Computed values

formula & space group & method & reflectance (450 nm) [%] & reflectance (550 nm) [%] & reflectance (633 nm) [%] & reflectance (650 nm) [%] \\
\hline
YCoRuSi2 & I-4m2 & r2SCAN & 41 & 44 & 50 & 51 \\
SrLaSn2 & P4/mmm & r2SCAN & 53 & 52 & 54 & 54 \\
Zr4Co3In16 & P4/mmm & r2SCAN & 54 & 52 & 52 & 53 \\
Y5AuAl4 & P4/mmm & r2SCAN & 56 & 58 & 61 & 60 \\
Ta2Se & P4/nmm & r2SCAN+rVV10 & 42 & 44 & 54 & 55 \\
Mg14ZrSn & P-6m2 & r2SCAN & 77 & 74 & 77 & 77 \\
Y4Rh5In & P4/mmm & r2SCAN & 33 & 45 & 52 & 53 \\
NbZn2 & P63/mmc & r2SCAN & 48 & 53 & 58 & 59 \\